Computed values

[HSE06, on r2SCAN+rVV10's cells] Cs₂TlNbTe₄ (space group I4̄2m): HSE06 gap's slope with the logarithm of the volume = 2.68 eV, HSE06 gap's slope with pressure = -177.9 meV per GPa
[HSE06 under pressure (with r2SCAN+rVV10's cells and pressures)] RbNaS (space group P4/nmm): HSE06 gap's slope with the logarithm of the volume = -4.21 eV, least direct HSE06 gap's slope with the logarithm of the volume = -4.55 eV
[HSE06 under pressure (with r2SCAN+rVV10's cells and pressures)] Rb2AgIrBr6 (space group Fm-3m): HSE06 gap's slope with the logarithm of the volume = -0.08 eV, least direct HSE06 gap's slope with the logarithm of the volume = -0.08 eV
[HSE06 under pressure (with r2SCAN's cells and pressures)] sodium telluride (space group Fm3̄m): HSE06 gap's slope with the logarithm of the volume = -2.95 eV, least direct HSE06 gap's slope with the logarithm of the volume = -2.95 eV